{"compound": "monoclinic HfO₂", "system": "Mg_Hf-Hᵢ, charge 0, spin 1/2, about C1 symmetry, nucleus: Hf with 7 O at 2.04 to 2.27 Å, 2.1 Å from the atom with the most spin", "method": "r2SCAN on HSE06 geometries", "remark": "this charge is never the stable one; the isotropic part lacks core polarization", "isotropic ¹⁷⁷Hf hyperfine coupling a [MHz]": -17.9, "axial ¹⁷⁷Hf hyperfine coupling b (A∥ = a + 2b) [MHz]": -0.56}